| Crystal | System | Theory | Remark | Fraction of the band's vibrational character from the assigned motion [%] |
|---|---|---|---|---|
| OH-terminated α-cristobalite SiO2(101) with 4.9 single Si-OH groups per nm² | band of the bend of OH bonded to Si (mixed with the Si-O stretch of OH bonded to Si; motion of the slab's own bonds; the higher in wavenumber of 2 such; one mode per cell) at the reacting site before the step O-HfCl3* + Me2NNH2 → O-HfCl2(NHNMe2)* + HCl (earlier: HfCl4 binds at O-H and loses Cl as HCl), 1.6 nm² surface cell | r2SCAN+rVV10 | - | 52 |
| hydroxylated monoclinic HfO2(001), with 7.6 bridging OH per nm² | band of the Hf-O stretch of O bonded to two Hf (mixed with the antisymmetric Hf-O stretch of O bonded to three Hf; skeletal bend at Hf bonded to Cl and four O; one mode per cell) at the reacting site after the step O-H* + (O)2HfCl2* → (O)3HfCl* + HCl (earlier: HfCl4 binds at O-H and loses Cl as HCl, then the grafted group loses Cl as HCl to another O-H; one surface proton had also moved), 1.1 nm² cell | r2SCAN+rVV10 | the product may have lower forms; less sure, as it couples to atoms that were held | 44 |
| pristine Rh(111) | band of the in-plane vibration of H bonded to three Rh (mixed with the up-and-down vibration of H bonded to three Rh; the higher in wavenumber of 2 such; one mode per cell) at the reacting site after the step SiH2Cl* → SiH2* + Cl* (earlier: SiH2Cl2 dissociates at its bond to Cl), 1.0 nm² surface cell | r2SCAN+rVV10 | the product may have lower forms | 74 |
| a-InGaZnO4 surface at a coverage of 6.9 OH/nm² | band of the skeletal bend at O bonded to Al, C and Ga (mixed with the Al-O stretch of O bonded to Al, C and Ga; one mode per cell) at the reacting site before the step O-AlMe(OiPr)* + H2O → O-Al(OH)(OiPr)* + CH4 (earlier: AlMe2(OiPr) monomer binds at O-H and loses Me as CH4), 1.2 nm² surface cell | r2SCAN+rVV10 | one small patch, and a learned potential made the glass | 22 |
| pristine Ru(0001) | band of the skeletal bend at N bonded to two C and two Ru (mixed with the antisymmetric Ru-N stretch of N bonded to two C and two Ru; the 2nd highest in wavenumber of 3 such; one mode per cell) at the reacting site before the step NMe2* → MeN=CH2* + H* (earlier: NMe2 is adsorbed alone), 1.0 nm² surface cell | r2SCAN+rVV10 | - | 37 |
| Si(001)-(2×1) slab with the remaining surface sites passivated by hydrogen | band of the umbrella of GeH3 bonded to Ge (mixed with the umbrella of GeH3 bonded to Si; one mode per cell) at the reacting site after the step Ge2H6(g) → GeH3* + GeH3* (at the two atoms of one dimer (bare Si and bare Ge)), 2.4 nm² surface cell | r2SCAN+rVV10 | the product may have lower forms | 66 |
| hydroxyl-terminated hexagonal La2O3(0001) with a surface OH density of 10.0 nm⁻² | band of the bend of OH bonded to two La (mixed with the bend of OH bonded to three La; the 2nd highest in wavenumber of 3 such; one mode per cell) at the reacting site before the step O-H* + HfCl4 → O-HfCl3* + HCl, 1.2 nm² surface cell | r2SCAN+rVV10 | one of several forms of this termination | 70 |